Simulation summary

Within rev-vdW-DF2, SiHCl2 adsorbed on Mo(110) (remark: some starts fell apart, so it may be short-lived) is found to have a smallest bond length between Si of the adsorbate and Mo of the surface of 2.45 Å, a smallest bond length between H of the adsorbate and Mo of the surface of 1.86 Å, a smallest bond length between Cl of the adsorbate and Mo of the surface of 2.56 Å, a d_max(Cl-Si) within the adsorbate of 2.26 Å and a length of the Si–H bond in the adsorbed state of 1.68 Å. Within rev-vdW-DF2, SiBr2* on Si-terminated Mo5Si3(110) is found to have a smallest bond length between Si of the adsorbate and Mo of the surface of 2.50 Å and a length of the Br–Si bond in the adsorbed state of 2.27 Å. Within rev-vdW-DF2, SiH3I* on Si-terminated Mo3Si(110) (remark: some starts fell apart, so it may be short-lived) is found to have a smallest bond length between Si of the adsorbate and Mo of the surface of 2.58 Å, a d_min(Si_ads-Si_surf) of 2.67 Å, a smallest bond length between H of the adsorbate and Mo of the surface of 1.82 Å, a smallest bond length between I of the adsorbate and Si of the surface of 3.07 Å, a d_max(Si-H) within the adsorbate of 1.71 Å and a length of the Si–I bond in the adsorbed state of 2.62 Å. SiF2(ads) on hex. MoSi2(10-11) (Si-term.) was studied in rev-vdW-DF2, where its smallest bond length between Si of the adsorbate and Mo of the surface equals 2.45 Å, its d_min(Si_ads-Si_surf) equals 2.47 Å and its length of the F–Si bond in the adsorbed state equals 1.61 Å.